DFT results

formula	system	method	remark	distance from central Se to ligand C [angstrom]	distance between Se and N [angstrom]	C-Se-N bond angle [°]
gaseous SeMe(NEt2)⁺	doublet, cation of: (diethylamido)(methyl)selenium	ωB97X-D3(BJ)	the ion is at best metastable	1.918	1.772	102